Computed values

## InGaZnO4 with an amorphous structure, O atom (bonded to 1 Ga and 2 Zn; 3.47 Å from the defect) at an O vacancy holding two H (charge +2; as one H on metal and a hydroxyl; the missing O was bonded to 1 Ga and 3 Zn; nearest metals Zn at 1.8 Å, Zn at 1.9 Å, Zn at 2.7 Å, Ga at 3.1 Å and In at 3.4 Å)
DFT (r2SCAN) results
remark: not checked against measurements; a learned potential made the glass; without the cell's charged background, about 0.2 eV higher per unit of positive charge; with the core hole its sign may differ
initial-state O 1s binding-energy shift (relative to its element's mean in the defect-free film): -0.34 eV
initial-state O 1s binding-energy shift (relative to the same atom without the defect): 0.20 eV

## amorphous phase of In-Ga-Zn-O with 1:3:2 cation stoichiometry, O atom (neighbours Ga at 1.83 Å (which has 4 O), Ga at 1.84 Å (4 O), Zn at 2.08 Å (5 O); 2.86 Å from the defect) at an O vacancy holding one H (charge -1; as H on metal; the missing O was bonded to 1 In and 2 Ga; nearest metals Ga at 1.8 Å, Ga at 2.0 Å, Ga at 2.8 Å, In at 3.0 Å and Zn at 3.3 Å)
DFT (r2SCAN) results
remark: not checked against measurements; a learned potential made the glass; metals trap two of the electrons, and in HSE06 such forms are almost never as stable as charge +1; includes a lasting rearrangement of the glass; without the cell's charged background, about 0.2 eV higher per unit of positive charge; with the core hole its sign may differ
initial-state O 1s binding-energy shift (relative to its element's mean in the defect-free film): -0.59 eV
initial-state O 1s binding-energy shift (relative to the same atom without the defect): -0.73 eV

## In-Ga-O in the amorphous phase (In:Ga at. ratio 1:1), O atom (bonded to 3 Ga; 3.05 Å from the defect) at interstitial H (charge -1; as a hydroxyl; nearest metals Ga at 2.5 Å, Ga at 2.5 Å, Ga at 2.5 Å, In at 2.5 Å and Ga at 3.1 Å)
DFT (r2SCAN) results
remark: not checked against measurements; a learned potential made the glass; metals trap two of the electrons, and in HSE06 such forms are almost never as stable as charge +1; includes a lasting rearrangement of the glass; without the cell's charged background, about 0.2 eV higher per unit of positive charge; with the core hole its sign may differ
initial-state O 1s binding-energy shift (relative to its element's mean in the defect-free film): -0.47 eV
initial-state O 1s binding-energy shift (relative to the same atom without the defect): -0.84 eV

## amorphous phase of In-Ga-Zn-O with 2:1:1 cation stoichiometry, O atom (bonded to 3 In and 1 Ga; 3.97 Å from the defect) at interstitial H (charge -1; as a hydroxyl; nearest metals Ga at 2.4 Å, Ga at 2.7 Å, In at 2.7 Å, Ga at 2.8 Å and Ga at 3.1 Å)
DFT (r2SCAN) results
remark: not checked against measurements; a learned potential made the glass; the structure isn't a minimum in HSE06; it may ionize in a larger cell; metals trap two of the electrons, and in HSE06 such forms are almost never as stable as charge +1; without the cell's charged background, about 0.2 eV higher per unit of positive charge; with the core hole its sign may differ
initial-state O 1s binding-energy shift (relative to its element's mean in the defect-free film): -0.02 eV
initial-state O 1s binding-energy shift (relative to the same atom without the defect): -0.24 eV

## amorphous phase of In-Ga-Zn-O with 2:3:1 cation stoichiometry, O atom (bonded to 2 In and 1 Ga; 3.15 Å from the defect) at an O vacancy (charge 0; the missing O was bonded to 1 In and 2 Ga; nearest metals In at 1.4 Å, Ga at 2.0 Å, Ga at 2.5 Å, Zn at 3.5 Å and Ga at 3.5 Å)
DFT (r2SCAN) results
remark: not checked against measurements; a learned potential made the glass; with the core hole its sign may differ
initial-state O 1s binding-energy shift (relative to its element's mean in the defect-free film): -0.11 eV
initial-state O 1s binding-energy shift (relative to the same atom without the defect): -0.11 eV

## amorphous phase of In-Ga-Zn-O with 1:1:2 cation stoichiometry, O atom (bonded to 1 In, 1 Ga and 2 Zn; 3.36 Å from the defect) at interstitial H (charge -1; as H on metal; nearest metals Zn at 1.7 Å, Ga at 1.7 Å, Zn at 2.9 Å, Zn at 3.0 Å and In at 3.3 Å)
DFT (r2SCAN) results
remark: not checked against measurements; a learned potential made the glass; usually not the lowest form at this charge; includes a lasting rearrangement of the glass; without the cell's charged background, about 0.2 eV higher per unit of positive charge; with the core hole its sign may differ
initial-state O 1s binding-energy shift (relative to its element's mean in the defect-free film): -0.01 eV
initial-state O 1s binding-energy shift (relative to the same atom without the defect): -0.18 eV

## amorphous phase of In-Ga-Zn-O with 4:1:1 cation stoichiometry, O atom (bonded to 2 In and 2 Ga; 3.36 Å from the defect) at an O vacancy holding one H (charge +1; as H on metal; the missing O was bonded to 2 In and 2 Ga; nearest metals Ga at 1.8 Å, Ga at 2.0 Å, In at 2.3 Å, In at 2.4 Å and Ga at 3.4 Å)
DFT (r2SCAN) results
remark: not checked against measurements; a learned potential made the glass; without the cell's charged background, about 0.2 eV higher per unit of positive charge; with the core hole its sign may differ
initial-state O 1s binding-energy shift (relative to its element's mean in the defect-free film): 0.20 eV
initial-state O 1s binding-energy shift (relative to the same atom without the defect): 0.13 eV

## amorphous phase of In-Ga-Zn-O with 4:2:3 cation stoichiometry, O atom (bonded to 1 In and 2 Ga; 2.84 Å from the defect) at interstitial H (charge -1; as H on metal; nearest metals Zn at 1.7 Å, In at 2.0 Å, Ga at 2.5 Å, Zn at 3.0 Å and In at 3.1 Å)
DFT (r2SCAN) results
remark: not checked against measurements; a learned potential made the glass; usually not the lowest form at this charge; includes a lasting rearrangement of the glass; without the cell's charged background, about 0.2 eV higher per unit of positive charge; with the core hole its sign may differ
initial-state O 1s binding-energy shift (relative to its element's mean in the defect-free film): 0.28 eV
initial-state O 1s binding-energy shift (relative to the same atom without the defect): -0.14 eV

## amorphous In2O3, O atom (bonded to 4 In; 3.73 Å from the defect) at an O vacancy holding two H (charge 0; as two H on metals; the missing O was bonded to 4 In; nearest metals In at 2.0 Å, In at 2.2 Å, In at 2.3 Å, In at 2.6 Å and In at 3.7 Å)
DFT (r2SCAN) results
remark: not checked against measurements; a learned potential made the glass; with the core hole its sign may differ
initial-state O 1s binding-energy shift (relative to its element's mean in the defect-free film): 0.26 eV
initial-state O 1s binding-energy shift (relative to the same atom without the defect): 0.05 eV

## amorphous phase of In-Ga-Zn-O with 3:1:1 cation stoichiometry, O atom (bonded to 2 In and 1 Zn; 2.84 Å from the defect) at an O vacancy (charge +2; the missing O was bonded to 2 In and 2 Zn; nearest metals In at 2.0 Å, Zn at 2.3 Å, Zn at 2.3 Å, In at 3.0 Å and Zn at 3.4 Å)
DFT (r2SCAN) results
remark: not checked against measurements; a learned potential made the glass; includes a lasting rearrangement of the glass; without the cell's charged background, about 0.2 eV higher per unit of positive charge; with the core hole its sign may differ
initial-state O 1s binding-energy shift (relative to its element's mean in the defect-free film): 0.01 eV
initial-state O 1s binding-energy shift (relative to the same atom without the defect): 0.35 eV

## In-Ga-O in the amorphous phase (In:Ga at. ratio 1:5), O atom (bonded to 3 Ga; 2.75 Å from the defect) at an O vacancy holding one H (charge +1; as H on metal; the missing O was bonded to 3 Ga; nearest metals Ga at 1.8 Å, Ga at 2.2 Å, Ga at 2.3 Å, Ga at 2.8 Å and Ga at 3.4 Å)
DFT (r2SCAN) results
remark: not checked against measurements; a learned potential made the glass; without the cell's charged background, about 0.2 eV higher per unit of positive charge; with the core hole its sign may differ
initial-state O 1s binding-energy shift (relative to its element's mean in the defect-free film): 0.54 eV
initial-state O 1s binding-energy shift (relative to the same atom without the defect): 0.35 eV

## amorphous phase of In-Ga-Zn-O with 1:4:1 cation stoichiometry, O atom (bonded to 1 In and 2 Ga; 2.40 Å from the defect) at interstitial H (charge -1; as a hydroxyl; nearest metals Ga at 2.4 Å, Ga at 2.4 Å, Ga at 2.5 Å, In at 2.7 Å and In at 2.9 Å)
DFT (r2SCAN) results
remark: not checked against measurements; a learned potential made the glass; metals trap two of the electrons, and in HSE06 such forms are almost never as stable as charge +1; includes a lasting rearrangement of the glass; without the cell's charged background, about 0.2 eV higher per unit of positive charge; with the core hole its sign may differ
initial-state O 1s binding-energy shift (relative to its element's mean in the defect-free film): 0.13 eV
initial-state O 1s binding-energy shift (relative to the same atom without the defect): -0.35 eV